Calculated properties

AgTlAt2 in I4/mcm, No. 140 was studied in DFT-HSE06, where its calculated smallest direct gap equals 1.59 eV, its calculated band gap with SOC equals 1.03 eV and its calculated lowest direct energy gap with spin–orbit effects equals 1.03 eV.
Within r²SCAN+rVV10, Rb4HCl2F in P2/m, No. 10 is found to have a calculated smallest direct gap of 4.49 eV.
Li3LaPu2S6 in C2/m, No. 12 was studied in DFT-HSE06, where its calculated smallest direct gap equals 2.53 eV.
Sr2OsO5 in Pnma, No. 62 was studied in DFT-HSE06, where its calculated smallest direct gap equals 1.16 eV.
Within DFT-HSE06, HfTiSe4 in C2/m, No. 12 is found to have a calculated smallest direct gap of 0.46 eV, a calculated band gap with SOC of 0.27 eV and a calculated lowest direct energy gap with spin–orbit effects of 0.27 eV.
Within DFT-HSE06, Cu2Cr3TaS8 in R-3m, No. 166 is found to have a calculated smallest direct gap of 0.51 eV.
K3Li2NbF9 in P-3m1, No. 164 was studied in DFT-HSE06, where its calculated smallest direct gap equals 2.34 eV.
SnV2Br6 in C2/m, No. 12 was studied in DFT-HSE06, where its calculated smallest direct gap equals 3.20 eV and its calculated band gap with SOC equals 2.99 eV.
Within DFT-HSE06, AgMnV2O7 in C2, No. 5 is found to have a calculated smallest direct gap of 1.86 eV.
RbKNbF6 in P-31c, No. 163 was studied in DFT-HSE06, where its calculated smallest direct gap equals 2.47 eV.
Within DFT-HSE06, CsNaLiBr3 in Cmcm, No. 63 is found to have a calculated smallest direct gap of 5.77 eV, a calculated band gap with SOC of 5.59 eV and a calculated lowest direct energy gap with spin–orbit effects of 5.59 eV.
Within DFT-HSE06, C32H22O2 in P-1, No. 2 is found to have a calculated smallest direct gap of 1.98 eV and a calculated band gap with SOC of 1.94 eV.
RbTlS5 in Cm, No. 8 was studied in r²SCAN+rVV10, where its calculated smallest direct gap equals 1.85 eV and its calculated band gap with SOC equals 1.48 eV.
C26H19N3O6 in C2 was studied in r²SCAN+rVV10, where its calculated smallest direct gap equals 2.38 eV.
Rb2IrTe3O12 in C2/m, No. 12 was studied in DFT-HSE06, where its calculated smallest direct gap equals 1.61 eV.
Within DFT-HSE06, CaPdAs in Pnma, No. 62 is found to have a calculated smallest direct gap of 0.68 eV and a calculated band gap with SOC of 0.45 eV.
PtRuO4 in Cmmm was studied in DFT-HSE06, where its calculated smallest direct gap equals 1.76 eV.
CuTi2O2(PO4)2 in P2_1/c, No. 14 was studied in DFT-r2SCAN, where its calculated smallest direct gap equals 1.49 eV.
GaSeS in P1, No. 1 was studied in DFT-HSE06, where its calculated smallest direct gap equals 1.85 eV and its calculated band gap with SOC equals 1.82 eV.
Within DFT-HSE06, Mg2Al2Te2Se3 in P-3m1, No. 164 is found to have a calculated smallest direct gap of 2.97 eV, a calculated band gap with SOC of 2.41 eV and a calculated lowest direct energy gap with spin–orbit effects of 2.93 eV.
Li4ScOsO6 in C2 was studied in DFT-HSE06, where its calculated smallest direct gap equals 2.90 eV.
Cs3CeSc2S6 in C2/m, No. 12 was studied in DFT-HSE06, where its calculated smallest direct gap equals 2.51 eV.
Pb3ZrF10 in Cmcm, No. 63 was studied in DFT-HSE06, where its calculated smallest direct gap equals 6.26 eV, its calculated band gap with SOC equals 5.73 eV and its calculated lowest direct energy gap with spin–orbit effects equals 5.84 eV.
K2RhO2F in P-3m1, No. 164 was studied in DFT-HSE06, where its calculated smallest direct gap equals 3.69 eV and its calculated band gap with SOC equals 3.22 eV.